Computed values

cubic ZrPtGe (F-43m, #216) | GGA-PBE (remark: doubtful: it includes the strain energy of another functional's geometry) | E_f -1.00 eV per atom
monoclinic SiGe2S6 (C2, #5) | GGA-PBEsol | E_f -0.36 eV per atom
orthorhombic Sc2NbVAl4Sb4 (C222, #21) | PET-OMat-S (machine-learned potential) | E_f -0.21 eV per atom
orthorhombic PtAgCu2 (Pmm2, #25) | PET-MAD-S 1.6 (machine-learned potential) | E_f -0.01 eV per atom
monoclinic Ba4Si7Ge (C2, #5) | LDA (remark: doubtful: it includes the strain energy of another functional's geometry) | E_f -0.43 eV per atom
In3GaAlP5 (R3m) | GGA-PBEsol | E_f -0.29 eV per atom
Sr6GaBiO2 (P4/mmm) | PBE+D3(BJ) (remark: doubtful: it includes the strain energy of another functional's geometry) | E_f -1.49 eV per atom
orthorhombic HfTa2C3 (Immm, #71) | GGA-PBEsol (remark: doubtful: it includes the strain energy of another functional's geometry) | E_f -0.80 eV per atom
YScInN3 (C2/m) | LDA | E_f -1.47 eV per atom
monoclinic TiTa2Al9 (C2/m, #12) | r2SCAN+rVV10 (remark: doubtful: it includes the strain energy of another functional's geometry) | E_f -0.40 eV per atom
orthorhombic Y3TlZnAs2P2 (Cmm2, #35) | GGA-PBEsol | E_f -0.73 eV per atom
rhombohedral Ge2Sn5Si (R3m, #160) | PET-OMAD-S (machine-learned potential) | E_f 0.07 eV per atom